DFT results

[DD-PBE0 on HSE06 geometries] rutile GeO2 in P42/mnm, Ir on Ge's site, charge 0, spin 1/2, about D2h symmetry, nucleus: Ge with 6 O at 1.86 to 1.92 Å, 2.92 Å from the atom with the most spin, mean of 2 alike: ⁷³Ge NQCC (eQV_zz/h) = -23.3 MHz, net unpaired spin inside the atomic Voronoi polyhedron = -0.001 electrons